Computed values

formula	system	functional	remark	result
GaN (wurtzite), Mg content 4.17% and Nb content 2.08% of cation sites	no applied stress, one quasirandom Ga45Mg2NbN48 supercell, single-domain homogeneous reversal by way of the h-BN-type structure	r2SCAN+rVV10	not checked against measurements	polarisation switching barrier 431.0 meV per formula unit; energy offset of the reversed-polarization state from the starting state, without dopant migration 0.4 meV per formula unit; P_sp (half the switching charge along c) 132.5 μC cm⁻²
polar orthorhombic (Pca21) Hf0.5Zr0.5O2 with Sc on 12.5% of the cation sites and compensating vacancies on 3.12% of the O sites	σ = 0, Hf14Zr14Sc4O62 SQS (one configuration), homogeneous P reversal through Pbcm, O anions traversing the metal planes	HSE06 on r2SCAN+rVV10 geometries	not checked against measurements	polarisation switching barrier 203.1 meV per formula unit
wurtzite-type Al0.83Sc0.17N with lutetium substituted on 16.7% of the cation sites	no applied stress, one quasirandom Al32Sc8Lu8N48 supercell, single-domain homogeneous reversal by way of the h-BN-type structure	r2SCAN+rVV10	not checked against measurements	polarisation switching barrier 126.2 meV per formula unit; energy offset of the reversed-polarization state from the starting state, without dopant migration -7.0 meV per formula unit; P_sp (half the switching charge along c) 109.6 μC cm⁻²
polar orthorhombic (Pca21) HfO2 with Ba on 3.12% of the cation sites and compensating vacancies on 1.56% of the O sites	(001)-oriented film at +2% biaxial strain, single Hf31BaO63 special quasirandom structure, lowest unconstrained polarization-switching path found for 32 formula units	HSE06 on r2SCAN+rVV10 geometries	not checked against measurements; the path passes a structure below both polar states; its saddle is one of uniform reversal	polarisation switching barrier 17.1 meV per formula unit